{"formula": "Al2CuAg", "sg": "No. 47", "case": "neutral aluminum vacancy (VAl), 32-atom supercell, elemental reference states", "xc": "r²SCAN", "E_f [eV]": 0.09}
{"formula": "PdSe2", "sg": "No. 205", "case": "neutral selenium vacancy (VSe), 24-atom supercell, Pd-rich conditions", "xc": "PBEsol", "E_f [eV]": 0.72}
{"formula": "TaRu3", "sg": "Pm-3m", "case": "neutral Ta-on-Ru antisite, 32-atom cell, Ru-rich", "xc": "PBE", "E_f [eV]": 1.02}
{"formula": "Sn2TiSe6", "sg": "No. 164", "case": "neutral fluorine interstitial defect (F_i), 36-atom supercell, elemental reference states", "xc": "PET-MAD-S 1.6+D3(BJ) (machine-learned potential)", "remark": "doubtful: the cell, or its vacuum, may be too small for this result", "E_f [eV]": -1.68}
{"formula": "Sr2Ta2O7", "sg": "Fd-3m", "case": "neutral Sr vacancy, 44-atom cell, from the pure elements", "xc": "SevenNet-0+D3(BJ) (machine-learned potential)", "E_f [eV]": 8.50}
{"formula": "ordered GeS0.5Te0.5", "sg": "No. 160", "case": "neutral sulfur vacancy (VS), 28-atom supercell, elemental reference states", "xc": "rev-vdW-DF2", "E_f [eV]": 2.45}
{"formula": "MgZnO2", "sg": "P3m1", "case": "neutral Mg vacancy (site 2 of 3), 36-atom cell, from the pure elements", "xc": "LDA", "remark": "doubtful: it includes the strain energy of another functional's geometry", "E_f [eV]": 9.19}
{"formula": "ordered MgTe0.25Se0.75", "sg": "No. 160", "case": "neutral selenium vacancy (VSe) (site 2 of 3), 32-atom supercell, -3% in-plane biaxial strain, (0001)-oriented in the ordered crystal's frame, pure-element reservoirs", "xc": "r²SCAN", "remark": "doubtful: it includes the strain energy of another functional's geometry", "E_f [eV]": 4.76}
{"formula": "rock-salt SnSe", "case": "neutral selenium vacancy (VSe), 32-atom supercell, Sn-rich conditions", "xc": "PBEsol", "remark": "doubtful: it includes the strain energy of another functional's geometry", "E_f [eV]": 1.51}
{"formula": "ordered InTe0.25Se0.5S0.25", "sg": "No. 156", "case": "neutral tellurium vacancy (VTe), 32-atom supercell, elemental reference states", "xc": "revPBE+D3(BJ)", "remark": "doubtful: it includes the strain energy of another functional's geometry", "E_f [eV]": 1.63}
{"formula": "Ru2Bi2O7", "sg": "No. 141", "case": "neutral hydrogen interstitial defect (H_i), 44-atom supercell, elemental reference states", "xc": "LDA", "remark": "doubtful", "E_f [eV]": 0.30}
{"formula": "ordered Sn0.5Ge0.25Si0.25O2", "sg": "No. 65", "case": "neutral hydrogen interstitial defect (H_i), 24-atom supercell, elemental reference states", "xc": "PBEsol", "E_f [eV]": 0.99}
{"formula": "NiAs-type PtSn", "sg": "P63/mmc", "case": "neutral Pt vacancy, 32-atom cell, Sn-rich", "xc": "PBE", "E_f [eV]": 0.17}
{"formula": "Hf2ZrTiSi8", "sg": "Pm", "case": "neutral Ti-on-Hf antisite (site 2 of 2), 24-atom cell, from the pure elements", "xc": "PET-OMat-S (machine-learned potential)", "E_f [eV]": 0.08}
{"formula": "ordered Sn0.25Si0.75", "sg": "No. 166", "case": "neutral silicon vacancy (VSi) (next to 3 Si and 1 Sn), 32-atom supercell, Si-rich conditions", "xc": "r²SCAN", "remark": "doubtful: a label or description may not fit the structure that was computed", "E_f [eV]": 1.14}
{"formula": "SbSI", "sg": "No. 62", "case": "neutral antisite antimony on the iodine sublattice (SbI), 24-atom supercell, elemental reference states", "xc": "PBE+D3(BJ)", "E_f [eV]": 2.58}
{"formula": "ordered Sn1.5Ge0.5C", "sg": "No. 119", "case": "neutral tin vacancy (VSn) (2-fold site), 30-atom supercell, elemental reference states", "xc": "LDA", "E_f [eV]": 0.83}
{"formula": "LiInO", "sg": "No. 123", "case": "neutral lithium vacancy (VLi), 24-atom supercell, elemental reference states", "xc": "MACE-MPA-0 (machine-learned potential)", "E_f [eV]": 2.60}
{"formula": "CdZnGe2O6", "sg": "R3", "case": "neutral Cd-on-Zn antisite, 40-atom cell, from the pure elements", "xc": "PBE", "E_f [eV]": 0.65}
{"formula": "ordered PtGe0.5Si0.5", "sg": "No. 26", "case": "neutral platinum vacancy (VPt) (next to 4 Ge, 4 Pt and 2 Si), 32-atom supercell, elemental reference states", "xc": "PET-OMAD-S (machine-learned potential)", "E_f [eV]": 1.49}
{"formula": "ordered NaZnAs0.5Sb0.5", "sg": "No. 99", "case": "neutral native sodium interstitial (Na_i), 24-atom supercell, elemental reference states", "xc": "PET-OMat-S (machine-learned potential)", "E_f [eV]": 0.91}
{"formula": "zinc-blende GeC", "case": "neutral carbon vacancy (VC), 32-atom supercell, C-rich conditions", "xc": "PBEsol", "remark": "doubtful", "E_f [eV]": 2.80}
{"formula": "ordered Si2.5Ge0.5N4", "sg": "No. 6", "case": "neutral nitrogen vacancy (VN) (site 2 of 8), 28-atom supercell, elemental reference states", "xc": "PBE+D3(BJ)", "remark": "doubtful: it includes the strain energy of another functional's geometry", "E_f [eV]": 5.24}
{"formula": "TaScC2", "sg": "No. 166", "case": "neutral scandium vacancy (VSc), 28-atom supercell, elemental reference states", "xc": "MACE-MPA-0 (machine-learned potential)", "E_f [eV]": 6.35}
{"formula": "lonsdaleite (C)", "sg": "No. 194", "case": "neutral fluorine interstitial defect (F_i), 72-atom supercell, elemental reference states", "xc": "r²SCAN", "E_f [eV]": 12.20}
{"formula": "ordered MoSe1.5Te0.5", "sg": "No. 156", "case": "neutral molybdenum vacancy (VMo) (next to 3 Se and 3 Te), 24-atom supercell, elemental reference states", "xc": "PBE+D3(BJ)", "E_f [eV]": 3.80}
{"formula": "ordered In0.5Ga0.5As0.5P0.5", "sg": "No. 25", "case": "neutral phosphorus vacancy (VP) (next to 4 Ga), 24-atom supercell, elemental reference states", "xc": "PBEsol", "E_f [eV]": 2.69}
{"formula": "Nb6AlSb", "sg": "Pm-3", "case": "neutral Al vacancy, 32-atom cell, from the pure elements", "xc": "PET-OMAD-S (machine-learned potential)", "E_f [eV]": 3.95}
{"formula": "ordered Rb0.5K0.5AlF4", "sg": "No. 65", "case": "neutral fluorine vacancy (VF) (site 3 of 3), 24-atom supercell, elemental reference states", "xc": "PBEsol", "E_f [eV]": 6.54}
{"formula": "BiAgK2", "sg": "No. 63", "case": "neutral antisite silver on the bismuth sublattice (AgBi), 32-atom supercell, elemental reference states", "xc": "rSCAN", "remark": "doubtful: it includes the strain energy of another functional's geometry", "E_f [eV]": 2.41}
{"formula": "2H-SiC", "sg": "P63mc", "case": "neutral F interstitial, 48-atom cell, Si-rich", "xc": "SevenNet-l3i5 (machine-learned potential)", "E_f [eV]": 1.34}
{"formula": "AlCuTe2", "sg": "No. 160", "case": "neutral lithium interstitial defect (Li_i), 28-atom supercell, elemental reference states", "xc": "SevenNet-0 (machine-learned potential)", "E_f [eV]": -0.93}